FeNiRbF7 (Pc, no. 7) by r2SCAN+U -> formation energy -2.44 eV/atom
MnCaP2 (I-42d, no. 122) by DFT-PBE -> formation energy -0.49 eV/atom
wolframite-type iron orthovanadate by DFT-PBE -> formation energy -1.81 eV/atom; vs experiment: FeVO4 (P-1): formation enthalpy = -277.72 kcal/mol (298 K)
SnP2S (Pmn21) by r2SCAN+rVV10 -> formation energy -0.20 eV/atom
TiNbRu2As2 (P-4m2) by DFT-PBEsol -> formation energy -0.49 eV/atom
LiPt2O4 (C2/c) by DFT-r2SCAN -> formation energy -0.85 eV/atom
CoKCl3 (Pnma, no. 62) by r2SCAN+U+rVV10 -> formation energy -1.53 eV/atom
Mn2Li3O5 (P-1, no. 2) by r2SCAN+U -> formation energy -2.16 eV/atom
YCo3Si2 (Imma), no spin by DFT-r2SCAN -> formation energy -0.61 eV/atom
TaNaS2 (P63/mmc, no. 194) by DFT-r2SCAN -> formation energy -1.37 eV/atom
Ta5Pd4Si4 (I4/m) by DFT-PBE -> formation energy -0.59 eV/atom
K3Ac2Te4I (R-3m) by r2SCAN+rVV10 -> formation energy -1.65 eV/atom